{"formula": "α-YSF", "case": "Mg dopant on an Y site", "xc": "r2SCAN with HSE06 band edges", "remark": "further charges may be stable", "transition level above valence band (0/-1) [eV]": 0.53, "transition level below conduction band (0/-1) [eV]": 1.76}
{"formula": "orthorhombic AlSiP3", "sg": "Pnma, no. 62", "case": "S dopant on a P site, multiplicity 4, Wyckoff letter c, fractional position 0.11, 0.25, 0.09", "xc": "DD-RSH-CAM", "transition level above valence band (+1/0) [eV]": 0.77, "transition level below conduction band (+1/0) [eV]": 0.01}